Calculated properties

r2SCAN+rVV10 with HSE06 band edges predicts that a cubic ZnS(110)/cubic LaAlO3(110) stack has a valence offset (film less substrate) of 2.07 eV and a conduction offset (film less substrate) of 0.60 eV.
r2SCAN+rVV10 gives Ti(0001) on K-ended KMgF3(001) (cubic perovskite structure) (remark: the interface didn't stay intact) a spacing of 2.50 Å.
r²SCAN predicts that a TaIr3/6H-SiC(0001) stack has an interface energy of 1.59 J/m².
r2SCAN with HSE06's opening predicts that the amorphous-SiO2/mostly crystalline HfO2 interface with an oxide layer of La and Na in a 50:50 ratio (remark: a learned potential made the glass) has a calculated slab gap of 4.765 eV.